DFT results

| Formula | Space group | System | Theory | Remark | Result |
|---|---|---|---|---|---|
| Ta3W3Mo2 | Amm2 | - | r2SCAN | - | DOS near E_F (about ±0.4 eV) 0.573 states/eV per atom |
| Ca3SnSe4 | P4/mmm | - | PET-OMAD-S (machine-learned potential) | - | volume per atom 25.7 Å^3/atom |
| Sr3ScRhO6 | R-3c | La substitutional on Sr, site fraction 1/12 | PET-OMat-S+D3(BJ) (machine-learned potential) | - | substitution energy E_sub -1.10 eV |
| BaZnGe | - | (11-20) film, about 9 Å thick, with lanthanum in place of the outermost barium | HSE06 | doubtful: this k-mesh is coarse for a metal | vacuum work function 3.29 eV |
| TaW5Mo | Fmm2 | - | PBEsol | - | B_0 300 GPa |
| K2MgGeSe4 | I-42m | - | HSE06 | - | calculated band gap 3.06 eV |
| MnFe2Pd4Ni5 | P4/mmm | Pt substitutional on Ni (next to 4 Mn and 8 Ni), Pt doping level: 10% | PBEsol+DMFT | - | largest paramagnetic-state d-shell local moment at long times 3.593 μ_B; maximum short-time (τ = 0) d-shell moment 3.741 μ_B |
| Ag2AsSe3 | Imm2 | - | BLYP | - | DOS near E_F (about ±0.2 eV) 0.494 states/eV per atom |
| Lu6Al2N | Fm-3m | - | r²SCAN+SOC | - | volume per atom 22.0 Å^3/atom |
| GaSn2Bi | I-42d | - | BEEF-vdW | - | volume per atom 36.4 Å^3/atom |
| GeSb2Te4 | R3m | In substituting for Sb (site 2 of 2), 1 in 8 | HISS+SOC | - | calculated largest gap near E_F 0.239 eV; calculated electronic gap between occupied and empty levels 0.239 eV |
| Ca3Mg4 | I4/mmm | - | vdW-DF-cx | doubtful | DOS near E_F (about ±0.2 eV) 0.582 states/eV per atom |
| MnIn2SnO6 | R-3 | neutral Cu interstitial, 30-atom simulation cell | r²SCAN+rVV10 | not the ground state | DOS near E_F (about ±0.4 eV) 0.050 states/eV per atom; spin polarisation in the vicinity of the Fermi level -8.38 %; net spin magnetization integrated over the cell 14.98 μ_B; highest spin magnetic moment among all atomic sites 4.405 μ_B |
| Zn2InSb2 | P-3m1 | (11-20) surface, 6.5 Å film | HSE06 | doubtful: it includes the strain energy of another functional's geometry | γ_surf 0.44 J/m^2 |
| CuB2SnO6 | P-1 | - | B1WC | - | calculated electronic gap between occupied and empty levels 3.003 eV; highest spin magnetic moment among all atomic sites 0.740 μ_B |
| SrAsO3 | C2/m | - | PBEsol | - | volume per atom 12.2 Å^3/atom |